DFT results

crystal; case; method; change of the net moment by a vacancy [μB]
orthorhombic silver chromate; V_{O}×; DFT-r2SCAN; 0.00